First-principles data

Q: What does optB88-vdW//r2SCAN+rVV10 give for the reaction O-[C5H15N2Si]* + Hf(NMe2)4 → O-Hf(NMe2)3* + [C5H15N2Si]NMe2 (Hf(NMe2)4 = tetrakis(dimethylamido)hafnium) at a full inhibitor layer of tris(dimethylamino)(methyl)silane (bound by SiMe(NMe2)3 + H* → SiC5H15N2* + C2H7N; 1.4 per nm²), less one molecule per cell, on amorphous SiO2 with 4.1 OH per nm² (1.45 nm² cell) (remark: not checked against measurements; one patch of a glass that a learned potential made; the slab has a lower form)?
A: The energy of the transition state with respect to the separated reactants is 0.45 eV, the reaction barrier from the adsorbed state is 2.03 eV, the E(adsorbed products) − E(separated reactants) is -0.45 eV and the energy of the separated products relative to the separated reactants is -0.12 eV.

Task: estimate the rev-vdW-DF2//r2SCAN+rVV10 result for the reaction N-H* + Ru(tmm)(CO)3 → N-Ru(CO)3(tmm·H)* (Ru(tmm)(CO)3 = tricarbonyl(trimethylenemethane)ruthenium) at a full inhibitor layer of 2,2,6,6-tetramethyl-3,5-heptanedione (enol) (bound by Hthd + NH2* → C11H19O2* + NH3; 1.7 per nm²) on amorphous Si3N4 surface with 4.3 NH2 nm⁻² and 4.3 NH nm⁻² (lateral cell area: 1.16 nm²) (remark: not checked against measurements; from a constrained structure, not a true saddle; its edge-sharing tetrahedra may be unusually reactive; one patch of a glass that a learned potential made; the slab has a lower form).
Answer: energy of the transition state with respect to the separated reactants 4.02 eV, reaction barrier from the adsorbed state 4.47 eV and transition-state energy difference between the inhibited and uninhibited surfaces (inhibited − uninhibited, each at its best site) 3.63 eV

Task: estimate the rev-vdW-DF2//r2SCAN+rVV10 result for the reaction O-H* + Ru(EtCp)2 → O-Ru(EtCp)* + EtCpH (Ru(EtCp)2 = bis(ethylcyclopentadienyl)ruthenium) at a full inhibitor layer of butylphosphonic acid (bound by BuPO3H2 + OH* → PC4H10O3* + H2O; 1.4 per nm²), less one molecule per cell, on amorphous WO3 with an OH density of 4.1 nm⁻², as a model of native W oxide (lateral cell area: 1.46 nm²) (remark: not checked against measurements; from a constrained structure, not a true saddle; one patch of a glass that a learned potential made).
Answer: energy of the transition state with respect to the separated reactants -0.06 eV, reaction barrier from the adsorbed state 1.13 eV and transition-state energy difference between the inhibited and uninhibited surfaces (inhibited − uninhibited, each at its best site) -0.07 eV

Task: estimate the PBE0-D3(BJ) on r2SCAN+rVV10 geometries result for the reaction Si-CH3 + HCl → Si-Cl + CH4 of one molecule with one Si-CH3 bond in methylated silica glass (SiCOH) with three Si atoms per methyl group (simulation cell Si30C10O55H30) (typical-bond average, N = 3) (remark: barely checked against measurements; the glass is a bond-switching model; probably about 0.2 eV too low, to judge by coupled cluster on molecules).
Answer: saddle-point energy (isolated molecule + pristine glass taken as zero) 1.82 eV and transition-state energy above the molecule's lowest state beside the bond 2.06 eV

Q: What does r2SCAN on r2SCAN+rVV10 geometries give for the reaction Si-N + H2O → Si-OH + H-N of one molecule with one Si-N bond in amorphous SiCN:H with a hydrogen content of 21 at.% (simulation cell Si46N32C26H28) (minimum from a search over such bonds) (remark: barely checked against measurements; the glass is a bond-switching model; this glass's gap and easiest reactions may be those of defects; probably about 0.2 eV too low, to judge by coupled cluster on molecules)?
A: The saddle-point energy (isolated molecule + pristine glass taken as zero) is 0.21 eV.

Q: What does rev-vdW-DF2//r2SCAN+rVV10 give for the reaction Ru(PhEt)(Et-chd) → Ru(PhEt)* + Et-chd* (Ru(PhEt)(Et-chd) = (1-ethyl-1,4-cyclohexadiene)(ethylbenzene)ruthenium) at a full inhibitor layer of butanal (bound by butanal → C4H7O* + ½ H2; 5.6 per nm²), less one molecule per cell, on bare TiN(100) (1.78 nm² cell) (remark: not checked against measurements; a structure isn't fully relaxed; from a constrained structure, not a true saddle)?
A: The energy of the transition state with respect to the separated reactants is 4.67 eV, the reaction barrier from the adsorbed state is 5.25 eV and the transition-state energy difference between the inhibited and uninhibited surfaces (inhibited − uninhibited, each at its best site) is 4.28 eV.

Q: What does rev-vdW-DF2//r2SCAN+rVV10 give for the reaction MoO2Cl2 → MoOCl2* + O* at a full inhibitor layer of butanal (bound by butanal → C4H7O* + ½ H2; 4.0 per nm²) on clean (110) surface of tungsten (lateral cell area: 1.48 nm²) (remark: not checked against measurements; the inhibitors move aside, over an unknown barrier)?
A: The energy of the transition state with respect to the separated reactants is -1.29 eV, the transition-state energy difference between the inhibited and uninhibited surfaces (inhibited − uninhibited, each at its best site) is 3.08 eV and the E(adsorbed products) − E(separated reactants) is -1.74 eV.

Q: What does rev-vdW-DF2 on r2SCAN+rVV10 geometries give for the reaction Ta-O + H2 → Ta-H + H-O of one molecule with one Ta-O bond in a-Ta2O5 (minimum from a search over such bonds) (remark: barely checked against measurements; a learned potential made the glass; probably about 0.2 eV too low, to judge by coupled cluster on molecules; the search is unsure in glasses with a metal; reducing the cations instead may be far more favourable; the attacked bond doesn't fully break)?
A: The saddle-point energy (isolated molecule + pristine glass taken as zero) is 0.71 eV.

Q: What does rev-vdW-DF2//r2SCAN+rVV10 give for the reaction [C2H3O2]* + Ru(EtCp)(NC4H4) → EtCp* + [C2H3O2]Ru(NC4H4)* (Ru(EtCp)(NC4H4) = (ethylcyclopentadienyl)(pyrrolyl)ruthenium) at a full inhibitor layer of acetic acid (bound by AcOH → C2H3O2* + ½ H2; 7.6 per nm²) on bare Ru(0001) (1.57 nm² cell) (remark: not checked against measurements; from a constrained structure, not a true saddle)?
A: The energy of the transition state with respect to the separated reactants is 7.62 eV and the reaction barrier from the adsorbed state is 8.08 eV.

Q: What does HSE06-D3(BJ)//r2SCAN+rVV10 give for the reaction Hf(NMe2)4 → HfC8H24N4(H)* (in which the surface's O-H bond parts, with what it took from the surface in brackets; Hf(NMe2)4 = tetrakis(dimethylamido)hafnium) at a full inhibitor layer of hexanethiol (bound by HexSH + OH* → C6H13S* + H2O; 4.2 per nm²) on amorphous HfO2 with 6.7 OH per nm² (1.19 nm² cell) (remark: not checked against measurements; one patch of a glass that a learned potential made)?
A: The energy of the transition state with respect to the separated reactants is 1.11 eV, the reaction barrier from the adsorbed state is 1.84 eV and the transition-state energy difference between the inhibited and uninhibited surfaces (inhibited − uninhibited, each at its best site) is 3.58 eV.

Task: estimate the r2SCAN+rVV10 result for the reaction Si-O + HF → Si-F + H-O of one molecule with one Si-O bond in amorphous Hf2Si2O5N2 (at one 1.68 Å bond picked as typical, with the attacked Si bonded to 2 O and 2 N, and the leaving O to 1 Si and 2 Hf at angles of 92° and 127° to the bond) (remark: barely checked against measurements; a learned potential made the glass; other bonds change too; probably about 0.2 eV too low, to judge by coupled cluster on molecules; the search is unsure in glasses with a metal; the highest of 2 saddles; the attacked bond doesn't fully break; a higher saddle may lie on the way).
Answer: saddle-point energy (isolated molecule + pristine glass taken as zero) 0.74 eV and transition-state energy above the molecule's lowest state beside the bond 1.17 eV

Task: estimate the optB88-vdW//r2SCAN+rVV10 result for the reaction O-H* + SiH4 → O-SiH3* + H2 on amorphous Al2O3 with 7.2 OH per nm² (1.11 nm² cell) (remark: r2SCAN+rVV10 missed its lab check on barriers; a higher saddle may lie on the way; an unconfirmed saddle; one patch of a glass that a learned potential made; other bonds change too; the slab has a lower form).
Answer: energy of the transition state with respect to the separated reactants 0.34 eV